Computed values

We ran SCAN+rVV10 on TlPd8 (No. 139) (lattice fixed to that of Pd8Al) and found that its density of states within about 0.2 eV of the Fermi energy is 1.070 states/eV per atom.
When CaAuAs (P-6m2) is calculated with LDA (VWN), the density of states within about 0.2 eV of the Fermi energy is 0.292 states/eV per atom and the average vF is 4.389 10⁵ m/s.
We ran AM05 on CuAg6Sb2 (P-62m) (remark: doubtful: the k-mesh, or the interpolation on it, may be too coarse) and found that its density of states within about 0.2 eV of the Fermi energy is 0.310 states/eV per atom.
When Co2Ca2SiN (No. 71) ((010) biaxial strain, ε = -1.5%) is calculated with PBEsol, the density of states within about 0.2 eV of the Fermi energy is 0.505 states/eV per atom, the energy difference ΔE with respect to the unstrained lattice is 4.318 meV per atom and the mean biaxial stress (tension positive) is -2.879 GPa.
When GaV2C (No. 194) ((10-10) biaxial strain, ε = +2.4%) is calculated with AM05, the density of states within about 0.2 eV of the Fermi energy is 0.601 states/eV per atom.
We ran r2SCAN on Cr3Mo2C2 (No. 12) (uniaxially strained by +1.2% along [100]) (remark: doubtful: the average over energy may be far from the value at the Fermi level itself, and can even change the other way) and found that its density of states within about 0.2 eV of the Fermi energy is 0.645 states/eV per atom.
When TaMoSi (P-62m) is calculated with r2SCAN, the density of states within about 0.2 eV of the Fermi energy is 0.322 states/eV per atom.
When Ni7V (No. 187) is calculated with HSE06 (remark: doubtful: the average over energy may be far from the value at the Fermi level itself, and can even change the other way), the density of states within about 0.2 eV of the Fermi energy is 0.509 states/eV per atom.
We ran r2SCAN+rVV10 on VMnSe3 (No. 11) ((001) biaxial strain, ε = +2.25%) and found that its density of states within about 0.2 eV of the Fermi energy is 0.363 states/eV per atom, its largest on-site spin moment is 3.845 Bohr magnetons, its energy difference ΔE with respect to the unstrained lattice is 5.021 meV per atom and its mean biaxial stress (tension positive) is 1.679 GPa.
When InCu2AgNi2 (No. 187) is calculated with optB88-vdW, the density of states within about 0.2 eV of the Fermi energy is 0.506 states/eV per atom.
We ran PBEsol on Co4NbLa (No. 216) and found that its density of states within about 0.2 eV of the Fermi energy is 1.301 states/eV per atom.
We ran rVV10 on Ga2Al4IrCe (No. 123) (lattice fixed to that of CeIrAl4Si2) (remark: doubtful: a missing or small moment may come from starting with too little spin, or none) and found that its density of states within about 0.2 eV of the Fermi energy is 0.797 states/eV per atom.